First-principles data

Mn2IrCo2PdGa2 in Pmmm, #47
functional: r2SCAN
volume per atom: 13.1 A^3/atom

Sc3SiCP2N in Pm
functional: MACE-MPA-0 (machine-learned potential)
volume per atom: 15.7 A^3/atom